DFT results

Nb2Co2AlSb (I-42d), at 600 K; r²SCAN; heat-carrier mean free path (median) 31 nm; median speed of heat-carrying phonons 3.3 km s⁻¹; median relaxation time τ of the heat carriers 8.1 ps